{"compound": "diamond-cubic Ge", "space_group": "Fd-3m", "system": "Si on Ge's site next to interstitial H, at the measured lattice, charge 0, spin 1/2, about C3v symmetry, nucleus: Ge with 1 H at 1.74 Å and 3 Ge at 2.41 to 2.42 Å, with the most spin", "method": "DD-PBE0 on HSE06 geometries", "remark": "this charge is never the stable one; probably depends on the cell's size; the isotropic part lacks core polarization", "isotropic component of the germanium-73 hyperfine tensor [MHz]": -41.8, "⁷³Ge anisotropic hf coupling A_aniso (A∥ = A_iso + 2A_aniso) [MHz]": -6.54}